Calculated properties

Within r²SCAN+rVV10, orthorhombic SnSeS (No. 31) is found to have an effective mass of electrons of 0.39 m_e.

Within r²SCAN+U, monoclinic La2CoCrO6 (No. 14) is found to have an effective mass of electrons of 1.60 m_e.

Within r²SCAN+rVV10, monoclinic KC2N2I (No. 12) is found to have an effective mass of electrons of 1.00 m_e.

Within r2SCAN, trigonal AcScTeO6 (No. 149) is found to have an effective mass of electrons of 0.57 m_e.

Within r2SCAN, monoclinic NaNb10O18 (No. 14) is found to have an effective mass of electrons of 1.20 m_e.

Within r2SCAN, monoclinic GdBi2AuO6 (No. 10) is found to have an effective mass of electrons of 0.95 m_e.

Within r2SCAN, tetragonal LiPuOTe (No. 129) is found to have an effective mass of electrons of 3.80 m_e.

tetragonal ordered CdTe0.5Se0.25S0.25 (No. 121) was studied in r²SCAN+rVV10, where its effective mass of electrons equals 0.11 m_e.